Crystal, System, Theory, Remark, Isotropic ¹¹⁹Sn hyperfine coupling a [MHz], Axial ¹¹⁹Sn hyperfine coupling b (A∥ = a + 2b) [MHz]
tetragonal rutile stannic oxide, "Mg_Sn, charge -1, spin 1/2, about Cs symmetry, nucleus: Sn with 6 O at 2.01 to 2.14 Å, 2.14 Å from the atom with the most spin", DFT-HSE06, the isotropic part lacks core polarization, 137, 5.59
silicon-I, "Sn_Si–V_Si pair, charge +1, spin 1/2, about C2h symmetry, nucleus: Sn with 6 Si at 2.87 to 2.89 Å, part of the defect, 2.87 Å from the atom with the most spin", r²SCAN on HSE06 geometries, sensitive to the k-mesh; the isotropic part lacks core polarization, 387, 20.0